First-principles data

r²SCAN, against HSE06's band edges gives a Br interstitial defect (Br_{i}) in Mg5ZnN4 in Pmmn a defect's donor level, below the conduction-band bottom of 0.85 eV and a defect's deepest level, from the nearer band edge of 0.85 eV.

r²SCAN+rVV10 predicts that CsLaCdS3 in Cmcm has a magnetic moment of 0.00 μB per atom.

an optimally tuned hybrid (PBE-based, with a spin-orbit correction) predicts that Cu3GeP7 in P21/m has a calculated excess of the least direct gap over the band gap, by the optimally tuned hybrid of 0.14 eV.

a search for surface states (r²SCAN) gives epsilon-Ag2V4O11 a calculated gap at the face of 0.52 eV.

DFT (r2SCAN) predicts that MgMnTiS4 in Imma has a volume of 20.0 Å³ per atom.

DFT (r2SCAN) gives the Nb4O5(010) surface in Cmmm a work function of 3.00 eV.

DFT (r2SCAN) predicts that NiP in Cmc21 has a magnetic moment of 0.00 μB per atom.

r²SCAN with independent particles and HSE06's gap, at 589 nm predicts that LiMgAlF6 in P321 (gap: HSE06, wavelength: 589, thickness: 500) has a refractive index at 589 nm, if that lies below the direct gap of 1.38 and a birefringence at 589 nm, if that lies below the direct gap of 0.006.

DFT (r2SCAN) gives the BiInTe(01-13) surface in P-3m1 (remark: on (01−13), next to In and Te) a barrier to splitting gaseous H2 in r2SCAN of 0.843 eV, a transition-state energy for splitting H2 in r2SCAN of 0.84 eV and an energy of H2's fragments side by side in r2SCAN of 0.32 eV.

band alignment (HSE06, as a correction to r²SCAN+rVV10) predicts that the pyrite-type RuS2(100) surface has a margin for making hydrogen at pH 7 by HSE06 of -0.06 eV, a margin for making oxygen at pH 7 by HSE06 of 0.71 eV and a limiting margin for splitting neutral water by HSE06 at the most stable face of -0.06 eV.

DFT (r2SCAN) gives Fe3Ge2 in R-3m a mean energy of a set of vacancies of 1.61 eV.

rev-vdW-DF2 predicts that 2H beta-GaSe has a formation energy of -0.56 eV per atom. When GaSe (phase not stated) is measured, the formation enthalpy is -161.2 kJ/mol.